{"compound": "BN", "space_group": "F-43m", "system": "Cu on B's site, charge -1, spin 1/2, about Cs symmetry, nucleus: N with 3 B at 1.49 to 1.51 Å and 1 Cu at 1.81 Å, 1.81 Å from the atom with the most spin, mean of 2 alike", "method": "DD-PBE0 on HSE06 geometries", "isotropic ¹⁴N hyperfine coupling a [MHz]": 5.97, "axial ¹⁴N hyperfine coupling b (A∥ = a + 2b) [MHz]": 4.95, "quadrupole coupling eQVzz/h of ¹⁴N [MHz]": -1.81, "net spin on the atom (in its Voronoi cell) [electrons]": 0.075}
{"compound": "2H-aluminum nitride", "system": "vacancy–gallium defect pair (V(N)–Ga(Al)), charge -2, spin 1/2, about Cs symmetry, nucleus: N with 3 Al at 1.85 to 1.86 Å and 1 Ga at 2.06 Å, 4.3 Å from the atom with the most spin, mean of 2 alike", "method": "PBEsol on HSE06 geometries", "isotropic ¹⁴N hyperfine coupling a [MHz]": 5.69, "axial ¹⁴N hyperfine coupling b (A∥ = a + 2b) [MHz]": 0.71, "quadrupole coupling eQVzz/h of ¹⁴N [MHz]": 0.76, "net spin on the atom (in its Voronoi cell) [electrons]": 0.015}
{"compound": "sinoite (disilicon dinitride oxide)", "system": "oxygen–aluminum defect pair (O(N)–Al(Si)), charge -1, spin 1/2, about C1 symmetry, nucleus: N with 3 Si at 1.72 to 1.74 Å, 1.74 Å from the atom with the most spin", "method": "DD-PBE0 on HSE06 geometries", "remark": "this charge is never the stable one", "isotropic ¹⁴N hyperfine coupling a [MHz]": 25.3, "axial ¹⁴N hyperfine coupling b (A∥ = a + 2b) [MHz]": 3.28, "quadrupole coupling eQVzz/h of ¹⁴N [MHz]": -2.13, "net spin on the atom (in its Voronoi cell) [electrons]": 0.065}
{"compound": "wurtzite gallium(III) nitride", "space_group": "P63mc, No. 186", "system": "fluorine–scandium defect pair (F(i)–Sc(Ga)), charge 0, spin 1/2, about Cs symmetry, nucleus: N with 3 Ga at 1.89 to 1.95 Å and 1 F at 2.17 Å, with the most spin", "method": "HSE06 hybrid DFT", "remark": "this charge is never the stable one", "isotropic ¹⁴N hyperfine coupling a [MHz]": 32.9, "axial ¹⁴N hyperfine coupling b (A∥ = a + 2b) [MHz]": 39.0, "quadrupole coupling eQVzz/h of ¹⁴N [MHz]": 4.00, "field-gradient asymmetry η": 0.00, "net spin on the atom (in its Voronoi cell) [electrons]": 0.809, "net s spin on the atom (in its PAW sphere) [electrons]": 0.022}
{"compound": "rutile SnO2", "space_group": "P42/mnm", "system": "N on O's site next to Zn on Sn's site, charge 0, spin 1/2, about C1 symmetry, nucleus: N with 1 O at 1.34 Å and 2 Sn at 2.16 to 2.17 Å, part of the defect and with the most spin", "method": "HSE06 hybrid DFT", "isotropic ¹⁴N hyperfine coupling a [MHz]": 33.8, "axial ¹⁴N hyperfine coupling b (A∥ = a + 2b) [MHz]": 35.8, "net spin on the atom (in its Voronoi cell) [electrons]": 0.688, "net s spin on the atom (in its PAW sphere) [electrons]": 0.020, "net p spin on the atom (in its PAW sphere) [electrons]": 0.462}
{"compound": "β-silicon nitride", "system": "silicon-site rhodium, charge -1, spin 1, about C1 symmetry, nucleus: N with 2 Si at 1.66 Å and 1 Rh at 1.99 Å, 1.99 Å from the atom with the most spin", "method": "r²SCAN on HSE06 geometries", "remark": "in a test radical the isotropic part was over 25% off the all-electron value", "isotropic ¹⁴N hyperfine coupling a [MHz]": 8.12, "axial ¹⁴N hyperfine coupling b (A∥ = a + 2b) [MHz]": 3.13}